Calculated properties

crystal, space group, functional, remark, alloy formation enthalpy from the Fmmm parent compounds Ta5Nb4 and Ti5Nb4 [meV atom⁻¹]
Ta2Ti3Nb4, Fmmm, r2SCAN+D3(BJ), doubtful: the cell and its end members may not have kept one structure, 27.88